Task: estimate the r²SCAN+D4 result for AlZrTe3Cl (space group P-3m1).
Answer: density 4.65 g/cm³, energy above competing phases 17 meV/atom and states at Fermi level 0.06 per eV per atom

Task: estimate the r²SCAN result for KSr2Ir6Si6 (space group Fmmm, orthorhombic).
Answer: density 9.43 g/cm³, energy above competing phases 15 meV/atom, cohesive energy 5.84 eV/atom and states at Fermi level 0.23 per eV per atom

Q: What does r²SCAN give for PdAu6In (space group I4/mmm, tetragonal)?
A: The volume is 18 Å³ per atom.

Task: estimate the r²SCAN result for Hf2HTe (space group P4/nmm, tetragonal).
Answer: formation energy -0.6 eV per atom

Task: estimate the r²SCAN+rVV10 result for SmSn2O3Cl (space group P4/nmm).
Answer: density 6.42 g/cm³ and energy above competing phases 39 meV/atom

Q: What does r²SCAN give for SnTa4Nb4O21 (space group P2/c, monoclinic)?
A: The bulk modulus is 126 GPa.

Task: estimate the r²SCAN+U result for the alpha-MnMoO4 (110) surface.
Answer: ionization energy 5.9 eV

Q: What does r²SCAN+U+rVV10 give for the Cr12Ge6O27Cl4F2 (001) surface (space group C2, monoclinic)?
A: The surface energy is 0.1 J/m².

Task: estimate the HSE06 result for Cs2AgVTeS3 (space group Cc, monoclinic).
Answer: calculated band gap 1.9 eV

Task: estimate the r²SCAN+D4 result for Ta2Sb (space group P4/nmm, tetragonal).
Answer: volume 21 Å³ per atom

Task: estimate the r²SCAN result for HfTaMoC3 (space group Cmcm, orthorhombic).
Answer: magnetic moment 0.0 μB per atom

Q: What does r²SCAN+rVV10 give for the (100) surface of La4Ga6O15 (space group Ima2)?
A: The semilocal electron affinity is 2.76 eV and the semilocal ionisation energy is 6.45 eV.